Compound & Space group & Method & Computed direct band gap with SOC [eV] \\
\hline
TlCdIBr2 & P21/m & r²SCAN+rVV10 & 2.63 \\